Density, by material and method

CsGdZnSe3 (Cmcm)
- calculated, r²SCAN+rVV10: 5.46 g/cm³
- calculated, DFT (PBE): 5.15 g/cm³
- measured: 5.439 g/cm³ (orthorhombic, 153 K, X-ray density from lattice parameters)

Ge5As2Te8 (P-3m1)
- calculated, r²SCAN+rVV10: 6.33 g/cm³
- calculated, r²SCAN+D4: 6.3 g/cm³
- measured: 6.31 g/cm³ (trigonal, X-ray density)
- measured: 6.3 g/cm³ (trigonal, X-ray density)
- measured: 6.2 g/cm³ (trigonal, direct measurement)

Nb2F5 (Im-3m)
- calculated, r2SCAN meta-GGA: 5.07 g/cm³
- calculated, r²SCAN+rVV10: 5.16 g/cm³
- measured: 4.91 g/cm³ (cubic)

pyrite RuS2 (Pa-3)
- calculated, HSE06+D3: 6.44 g/cm³
- measured: 6.248 g/cm³ (pyrite, 298 K, X-ray diffraction)
- measured: 6.211 g/cm³ (laurite, calculated from X-ray cell)

Mg(BH4)2 (P42nm)
- calculated, r²SCAN+rVV10: 0.97 g/cm³
- calculated, r2SCAN meta-GGA: 0.95 g/cm³
- measured: 0.987 g/cm³ (δ)

alpha-Dy
- calculated, r2SCAN meta-GGA: 8.36 g/cm³
- measured: 8.55 g/cm³ (hcp, 298 K)
- measured: 8.536 g/cm³ (hcp, 298 K)

Tutton salt Rb2Zn(SO4)2·6H2O
- calculated, r2SCAN meta-GGA: 2.62 g/cm³
- calculated, r²SCAN+U+rVV10: 2.71 g/cm³
- measured: 2.5905 g/cm³ (293 K)

GdAl3 (P63/mmc)
- calculated, r2SCAN meta-GGA: 4.97 g/cm³
- measured: 4.979 g/cm³ (X-ray density)
- measured: 4.96 g/cm³ (hexagonal)

ZnBr2 (I41/acd)
- calculated, r²SCAN+rVV10: 4.36 g/cm³
- measured: 4.219 g/cm³
- measured: 4.2 g/cm³ (298 K)

Li2HgSnSe4 (Pmn21)
- calculated, r²SCAN+rVV10: 5.2 g/cm³
- measured: 5.219 g/cm³ (single crystal, calculated from X-ray cell)

CaCu5-type LaNi5 (P6/mmm)
- calculated, DFT (PBE): 8.32 g/cm³
- calculated, r2SCAN meta-GGA: 8.56 g/cm³
- calculated, r²SCAN+rVV10: 8.66 g/cm³
- calculated, DFT (PBEsol): 8.751 g/cm³
- measured: 8.27 g/cm³ (CaCu5 type, calculated from unit cell)
- measured: 8.3 g/cm³ (CaCu5 type, X-ray density from lattice constants)

xenotime-type LuPO4
- calculated, HSEsol: 6.63 g/cm³
- calculated, HSE06 hybrid DFT: 6.46 g/cm³
- calculated, DFT (PBEsol): 6.524 g/cm³
- calculated, r2SCAN meta-GGA: 6.52 g/cm³
- calculated, DFT (PBE): 6.31 g/cm³
- measured: 6.5 g/cm³ (single crystal, Ce-activated)
- measured: 6.53 g/cm³